Simulation summary

## SrCuBi (P6₃/mmc)
DFT (PBEsol) results
remark: without LO-TO splitting
maximum zone-center phonon frequency (no LO-TO splitting): 163 1/cm

## IrB₄ (R-3m)
hybrid DFT (HSE06) results
electronic DOS in a window of about ±0.2 eV centered on the Fermi energy: 0.235 states/eV per atom